Cu on Zn's site next to Sn on Zn's site in wurtzite ZnO (space group P63mc) (charge +2, spin 1/2, about C1 symmetry, nucleus: Zn with 4 O at 1.93 to 2.06 Å, 3.32 Å from the atom with the most spin) was studied in r2SCAN on HSE06 geometries, where its quadrupole coupling eQVzz/h of ⁶⁷Zn equals 19.2 MHz and its net spin on the atom (in its Voronoi cell) equals 0.003 electrons.